According to r2SCAN+rVV10, tetragonal Li4Sr4BiSb3 [I4mm, tetragonal] (remark: doubtful) has an average electron effective mass of 0.53 mₑ.
At the HSEsol level, monoclinic Sc4GeO8 [C2/m, monoclinic] shows an average electron effective mass of 0.78 mₑ.